Cu4SnP10 in R3m; r2SCAN + spin-orbit coupling (remark: The undoped crystal's own electrons and holes change the coefficient by 10 μV/K or more up to 10¹⁸ per cm³ at 600 K and up to 10¹⁹ at 900 K, and the second set's often at heavier doping and lower temperature too. Those values, of which some even have their sign reversed, hang on the gap, and on giving electrons and holes the same relaxation time. r2SCAN usually makes a gap too narrow. HSE06 gives these bands a gap of 1.04 eV); intrinsic σ/τ along the a axis at 300 K 9.1e-06 ×10¹⁸ per Ω m s; intrinsic σ/τ along the a axis at 600 K 0.014 ×10¹⁸ per Ω m s; intrinsic σ/τ along the a axis at 900 K 0.26 ×10¹⁸ per Ω m s; undoped electrical conductivity over relaxation time along the c axis at 300 K 1.1e-05 ×10¹⁸ per Ω m s; undoped electrical conductivity over relaxation time along the c axis at 600 K 0.016 ×10¹⁸ per Ω m s; undoped electrical conductivity over relaxation time along the c axis at 900 K 0.26 ×10¹⁸ per Ω m s
Ca3BiSb in Pmmn, no. 59; r2SCAN + spin-orbit coupling (remark: The undoped crystal's own electrons and holes change the coefficient by 10 μV/K or more up to 10¹⁸ per cm³ at 600 K and up to 10¹⁹ at 900 K, and the second set's often at heavier doping and lower temperature too. Those values hang on the gap, and on giving electrons and holes the same relaxation time. r2SCAN usually makes a gap too narrow. HSE06 gives these bands a gap of 0.82 eV); intrinsic σ/τ along the a axis at 600 K 0.0059 ×10¹⁸ per Ω m s; intrinsic σ/τ along the a axis at 900 K 0.10 ×10¹⁸ per Ω m s; conductivity-to-relaxation-time ratio (undoped, b direction, 600 K) 0.013 ×10¹⁸ per Ω m s; conductivity-to-relaxation-time ratio (undoped, b direction, 900 K) 0.18 ×10¹⁸ per Ω m s; undoped electrical conductivity over relaxation time along the c axis at 600 K 0.0097 ×10¹⁸ per Ω m s; undoped electrical conductivity over relaxation time along the c axis at 900 K 0.16 ×10¹⁸ per Ω m s